atomic F adsorbed on bare C54-TiSi2(001), coverage 0.64 per nm²
functional: optB88-vdW
remark: the thin slab distorts; the surface is metastable, as it has a lower form
minimum F-Ti distance between adsorbate F and surface Ti: 1.82 Å

CoSi₂ (cobalt disilicide) (space group Fm3̄m, No. 225), Ru solute, rich limits set by the pure elements or spontaneous vacancies, ignoring other compounds
functional: RPBE on r²SCAN geometries
remark: not checked against measurements
equilibrium E_a for interstitial diffusion from the ground-state site, Co-rich: 2.44 eV
equilibrium E_a for interstitial diffusion from the ground-state site, Si-rich: 2.52 eV

a-InGaZnO₄ (low density, 4.75 g/cc), O atom (bonded to 1 In, 1 Ga and 1 Zn; 2.85 Å from the defect) at interstitial H (charge -1; as H on metal; nearest metals Zn at 1.6 Å, In at 2.1 Å, Zn at 2.1 Å, Ga at 3.0 Å and In at 3.2 Å)
functional: HSE06 on r²SCAN geometries
remark: such values missed their lab check; a learned potential made the glass; usually not the lowest form at this charge
¹⁷O NMR quadrupolar coupling parameter C_Q: 5.39 MHz

Ga_i in amorphous AlN, charge +2, mean over cells' lowest sites
functional: r²SCAN
remark: this method missed its lab check; a learned potential made the glass; charge or spin leaves the guest in some cells
NN distance around Ga: 1.87 Å

wurtzite zinc oxide (space group P6₃mc, No. 186), Liᵢ defect, charge +1, no free-carrier scattering, 1e20 defects/cm³
functional: r²SCAN + T-matrix and Boltzmann transport
remark: this method missed its lab check on dopants that give free carriers; the defect's scattering is probably a little low
average inverse relaxation time for phonon-defect scattering at 1.5 THz (force-constant change ΔK only): 1.4 ns⁻¹
average inverse relaxation time for phonon-defect scattering at 2 THz (force-constant change ΔK only): 5.5 ns⁻¹
average inverse relaxation time for phonon-defect scattering at 3 THz (force-constant change ΔK only): 51 ns⁻¹
average inverse relaxation time for phonon-defect scattering at 4 THz (force-constant change ΔK only): 63 ns⁻¹

surface-bound CH₃C(CH)O on silicon-terminated NiSi₂(111)
functional: rev-vdW-DF2
remark: this method missed its lab check
E_form (ref. CH₄(g), H₂O(g), H₂(g)): 2.33 eV

the reaction Ir(acac)2* → Ir(acac)* + acac* on Ir(211), acac: acetylacetonate
functional: harmonic transition-state theory on optB88-vdW//rev-vdW-DF2
remark: the same calculation in rev-vdW-DF2 missed its lab check on barriers; the saddle is mainly another motion than the bond's breaking
log10(k_f/s⁻¹) at 200 °C: 8.3
log10(k_f/s⁻¹) at 300 °C: 9.2
log10(k_f/s⁻¹) at 400 °C: 9.8
300 °C reverse rate constant per site at unit coverages, log10(k/s⁻¹): 5.4

gas-phase dissociative ionization e⁻ + CF2=CFCH=CH2 → CH2CHCCF2 + F⁺ + 2 e⁻, parent molecule: 1,1,2-trifluoro-1,3-butadiene
functional: B2GP-PLYP-D3(BJ)//ωB97X-D3(BJ)
remark: this method's mean absolute error is over its lab check's limit
thermochemical reaction threshold ΔE(0 K): 22.17 eV

hydroxylated monoclinic HfO2(001), with 7.6 bridging OH per nm², O atom (in ClMoO2; bonded to Mo) of the adsorbed product of the step O-H* + MoO2Cl2 → O-MoO2Cl* + HCl, coverage 0.95 per nm²
functional: HSE06 ΔSCF on r²SCAN+rVV10 geometries
remark: its lab check passed, but had no case like this; the product may have lower forms
O 1s XPS peak position on a binding-energy scale zeroed at the adsorbate-free surface's vacuum level and calibrated with one measured line: 535.88 eV
oxygen 1s core-electron binding energy shift (ΔCEBE) from the same level in the substrate: 0.57 eV

clean GaP(110) surface
functional: r²SCAN on r²SCAN+rVV10 geometries
out-of-plane ε_∞ in the middle of a thin slab: 10.3

an isolated pair of neutral C and Cu atoms, lowest electronic state found, relative to the separate atoms
functional: scalar-relativistic LDA
remark: not checked against measurements
energy relative to the separated atoms at R = 0.125 Å: 8455.3 eV
energy relative to the separated atoms at R = 0.15 Å: 6122.2 eV
energy relative to the separated atoms at R = 0.2 Å: 3470.6 eV
energy relative to the separated atoms at R = 0.25 Å: 2134.1 eV
energy relative to the separated atoms at R = 0.3 Å: 1405.9 eV
energy relative to the separated atoms at R = 0.35 Å: 977.1 eV

bare Si(001)-2×1 surface, reaction GeH4(g) → GeH3* + H* (dissociative adsorption) at neighbouring atoms of two dimers in one row (bare Ge and bare Ge), 2.36 nm² cell
functional: r²SCAN+rVV10
remark: a state with two lone dangling bonds may have a lower, spin-polarized form
Ge-Ge internuclear distance across the new bond in the optimized product structure: 2.41 Å
r(H-Ge), bond formed, in the product geometry: 1.53 Å

clean NiAl(110) surface, surface Ni atom (bonded to H, 6 Al and 4 Ni; 0.1 Å below the adsorbate-free surface's top heavy atom) beside reacted GeH4 (split into GeH3 (on Ni) and H (on Ni)), coverage 1.08 per nm²
functional: r²SCAN+rVV10
remark: other products may be lower
interatomic distance between bonded Ni and H atoms: 1.67 Å
smallest bond length d(Ni–Al): 2.40 Å
d_max(Ni–Al): 2.51 Å
d_min(Ni–Ni): 2.79 Å
largest bonded Ni–Ni distance: 2.85 Å

uncovered (0001) face of ruthenium, adsorbed product of the step MoCl3* → MoCl2* + Cl* (earlier: MoCl5 dissociates at its bond to Cl, then the fragment gives Cl to the face), coverage 0.99 per nm²
functional: r²SCAN on r²SCAN+rVV10 geometries
remark: the product may have lower forms
WF after adsorption: 4.78 eV

single W atom on free-standing graphene with a C monovacancy whose 3 edge atoms are substituted by N
functional: r²SCAN+rVV10
remark: not checked against measurements; a trap on the path costs more to leave; leaving the opening costs more
barrier to cross the sheet from its landing position: 2.37 eV

o-Hf₀.₅Zr₀.₅O₂ (Pca2₁, polar), (101) film at -3% biaxial strain, one quasi-random Hf16Zr16O64 cell, single domain, axis 1 the long one and 3 along the polarization as counted from fluorite
functional: PBEsol
remark: not checked against measurements
stiffness tensor element c44: 94 GPa
stiffness tensor element c55: 98 GPa
stiffness tensor element c66: 143 GPa